* Co4 Mn3 Si1 [P4/mmm]: SevenNet-l3i5 (machine-learned potential) (remark: doubtful: it relaxed to a cell whose proportions differ from the given one's by over 8%) E_form -0.16 eV atom⁻¹
* Ba1 Ni3 [R-3m]: TPSS (remark: doubtful: it includes the strain energy of another functional's geometry) E_form 0.06 eV atom⁻¹
* C6 Hg1 N6 Ni1 [Fm-3m]: MACE-MPA-0 (machine-learned potential) E_form 0.56 eV atom⁻¹
* Cu1 Ga1 Y1 [C2/m]: AM05 (remark: doubtful: it includes the strain energy of another functional's geometry) E_form -0.53 eV atom⁻¹